HfSnS$_{4}$ (space group C2/m) by HSE06+D3(BJ) -> computed largest eigenvalue gap in the neighborhood of the Fermi level 0.941 eV, computed E$_{LUMO}$ − E$_{HOMO}$ 0.941 eV
Hf$_{2}$CrB$_{6}$ (space group P6/mmm), (10$\bar{1}$0) surface plane, slab thickness = 13.8 Å by GGA-PBEsol -> N(E) within ~0.2 eV of E$_{F}$ 0.285 states/eV per atom, spin polarization ratio near the Fermi energy 15.75 %, maximum site-projected spin moment 1.517 μ_B
In2B2As3Sb (space group Cm), (010) surface, 3.7 Å film by EV93 -> computed electronic band gap 1.01 eV
SrCa$_{8}$Bi$_{6}$ (space group R$\bar{3}$), (0001) surface plane, slab thickness = 14.5 Å by vdW-DF3-opt1 (remark: doubtful: it includes the strain energy of another functional's geometry) -> surface energy per unit area 0.50 J m⁻²
Mn$_{3}$Si (space group Pmmn), (100) surface plane, slab thickness = 10.2 Å by r²SCAN (remark: doubtful: it includes the strain energy of another functional's geometry) -> surface energy per unit area 2.22 J m⁻²
LiLa2MoO6 (space group P21/c) by HSE -> computed largest eigenvalue gap in the neighborhood of the Fermi level 2.218 eV, computed E$_{LUMO}$ − E$_{HOMO}$ 1.637 eV, maximum site-projected spin moment 0.563 μ_B
Sb2CrS6 (space group C2/m), sheet, 1 layer by DFT-LDA -> N(E) within ~0.2 eV of E$_{F}$ 0.317 states/eV per atom, spin polarization ratio near the Fermi energy -48.79 %, maximum site-projected spin moment 2.439 μ_B
LuScHfO5 (space group Cmc21), Cl substituting for O (site 2 of 5), 1 in 20 by r²SCAN (remark: doubtful: two programs disagree under PBEsol) -> substitution energy 4.79 eV